Calculated properties

Formula  Space group  Method  Remark  Ba2MgWO6–Sr2MgWO6 mixing energy (Fm-3m endmembers as reference) [meV atom⁻¹]
BaSrMgWO6  F-43m  DFT-PBE  doubtful: the cell and its end members may not have kept one structure  6.698